DFT results

At the detailed balance with unit sticking on r2SCAN+rVV10//rev-vdW-DF2 level, adsorbed C2H6 on Al-terminated Ni2Al3(10-11) (remark: the same calculation in rev-vdW-DF2 missed its lab check on binding energies) shows a log10(k_des/s⁻¹) at 200 °C of 11.6, a log10(k_des/s⁻¹) at 300 °C of 11.8 and a log10(k_des/s⁻¹) at 400 °C of 11.9. At the detailed balance with unit sticking on r2SCAN+rVV10//rev-vdW-DF2 level, CH3F adsorbed on Rh(100) (remark: the same calculation in rev-vdW-DF2 missed its lab check on binding energies) shows a log10(k_des/s⁻¹) at 200 °C of 10.8, a log10(k_des/s⁻¹) at 300 °C of 11.2 and a log10(k_des/s⁻¹) at 400 °C of 11.6. According to detailed balance with unit sticking on optB88-vdW//rev-vdW-DF2, HfI4 on Hf/N-terminated HfN(100) (remark: the same calculation in rev-vdW-DF2 missed its lab check on binding energies) has a log10(k_des/s⁻¹) at 200 °C of -33.6, a log10(k_des/s⁻¹) at 300 °C of -24.6 and a log10(k_des/s⁻¹) at 400 °C of -18.3. According to detailed balance with unit sticking on r2SCAN+rVV10//rev-vdW-DF2, ZrI4 adsorbed on Al-terminated D023-ZrAl3(110) (remark: the same calculation in rev-vdW-DF2 missed its lab check on binding energies) has a log10(k_des/s⁻¹) at 200 °C of -12.1, a log10(k_des/s⁻¹) at 300 °C of -6.9 and a log10(k_des/s⁻¹) at 400 °C of -3.3. At the detailed balance with unit sticking on rev-vdW-DF2 level, CF2C(OH)CHC(CF3)OH on Al/Cu-terminated η2-CuAl(001) (axis setting b < c < a) (remark: this method missed its lab check on binding energies) shows a log10(k_des/s⁻¹) at 200 °C of -5.1, a log10(k_des/s⁻¹) at 300 °C of -0.7 and a log10(k_des/s⁻¹) at 400 °C of 2.3. At the detailed balance with unit sticking on rev-vdW-DF2 level, Al(N(CH3)2)2Cl adsorbed on Al/Cu-terminated θ-CuAl2(101) (remark: this method missed its lab check on binding energies) shows a log10(k_des/s⁻¹) at 200 °C of -5.8, a log10(k_des/s⁻¹) at 300 °C of -1.4 and a log10(k_des/s⁻¹) at 400 °C of 1.7.